Computed values

formula; symmetry; functional; remark; mixing energy relative to Sr2ZrRuO6 and Ba2ZrRuO6 in the I4/m structure [meV/atom]
cubic BaSrZrRuO6; F-43m; LAK; doubtful: it includes the strain energy of another functional's geometry; 11.43